DFT results

r²SCAN predicts that In_Si (site 2 of 5) in Ge6Si5C [Pmm2] (1 in 20) has an energy of substitution of -0.05 eV.
HSE06 predicts that UPdSn (10-10) [P6_3/mmc] (8.5 Å film) has a vacuum work function of 4.73 eV.
WC gives Pt_Ni in FeCo4Ni4 [I4/mmm] (1 in 12) an average DOS within approximately ±0.4 eV of the Fermi level of 1.096 states/eV per atom, an electron spin polarization in an energy window around E_F of -61.98 %, a net spin magnetic moment per cell of 34.87 Bohr magnetons and a maximum local spin moment of 2.736 Bohr magnetons.
GGA-PBEsol gives CaPdBi [F-43m] a lowest zone-centre optic mode frequency (negative when imaginary) of 101.7 cm^-1.
EAM (force field) predicts that Ti2WNi [P4/mmm] has a V/N of 15.6 Å³/atom.
r²SCAN predicts that Li2MgZnN2 (11-20) [R3m] (3.5 Å film) has a valence band maximum below the vacuum level of 3.10 eV.
BEEF-vdW gives YPt2GaSi (100) [P4/nmm] (8.3 Å film) a vacuum work function of 4.45 eV.
HSE12 gives HfZr3O [Pm-3m] an average DOS within approximately ±0.4 eV of the Fermi level of 0.497 states/eV per atom.
r2SCAN+SOC gives SrRhGa3 (100) [I4mm] (8.7 Å film) an average DOS within approximately ±0.2 eV of the Fermi level of 0.587 states/eV per atom.
r²SCAN gives Au_Ni in Fe3Ni [I4/mmm] (1 in 9) (remark: doubtful: two programs disagree under PBEsol) an average DOS within approximately ±0.4 eV of the Fermi level of 0.630 states/eV per atom and an electron spin polarization in an energy window around E_F of -58.85 %.
r²SCAN gives a neutral O vacancy in YMn7O12 [Im-3] (40-atom cell, from the pure elements) (remark: not the ground state) a defect formation energy of 4.13 eV.
HISS predicts that AlB2-type scandium diboride has an average DOS within approximately ±0.4 eV of the Fermi level of 0.203 states/eV per atom.
r²SCAN predicts that Y5Au2Sb [I4/mcm] has a unit-cell parameter a of 8.072 Å and a cell length c of 13.06 Å.
r2SCAN+D3(BJ) gives W2IrRh (100) [I4/mmm] (7.7 Å film) a calculated electronic band gap of 0.00 eV.
r²SCAN predicts that Ag_V in corundum-type vanadium trioxide (1 in 16) has a unit-cell parameter a of 5.011 Å, a cell length c of 13.94 Å, a ⟨d_NN⟩ (dopant site, 6-fold coordination) of 2.336 Å and a lattice volume change on a per-atom basis of 1.009 %.
HISS predicts that the (10-10) surface of Co2AuCuSn4 [P-3m1] (3.5 Å film) (remark: doubtful: it includes the strain energy of another functional's geometry) has a surface energy of 0.33 J/m^2.
PET-MAD-S 1.6 (machine-learned potential) gives Cu2Si (10-10) [P-62m] (9.9 Å film) a surface energy of 1.25 J/m^2.
mBEEF predicts that Ti6Ir7Al16 [Fm-3m] (remark: doubtful) has an average DOS within approximately ±0.4 eV of the Fermi level of 0.510 states/eV per atom.
r2SCAN+D4 gives the (11-20) surface of Ga4BP4Sb [R3m] (5.7 Å film) a surface energy of 0.67 J/m^2.
HISS predicts that the (110) facet of Ca2V2O7 (calcium pyrovanadate) [C2/m] (5.6 Å film) has a valence band maximum below the vacuum level of 8.49 eV.
HSE06 predicts that W_Nb in A15 Nb3Rh (1 in 24) has an average DOS within approximately ±0.4 eV of the Fermi level of 0.584 states/eV per atom.
SevenNet-0 (machine-learned potential) gives ScAg3Zn2 [P6_3/mmc] an elastic constant C44 of 10.27 GPa, a ν_H of 0.422, a polycrystalline longitudinal sound velocity of 3.539 km/s, a speed of sound (shear waves, polycrystal) of 1.301 km/s and an elastic Debye temperature θ_D of 169.0 K.
HSE06 predicts that double perovskite strontium iron rhenium oxide (100) [I4/m] (5.5 Å film) has a maximum local spin moment of 3.306 Bohr magnetons.
PET-OMat-S (machine-learned potential) gives Ni_Cu (site 2 of 3) in η2-AlCu (1 in 15) an energy of substitution of -0.96 eV.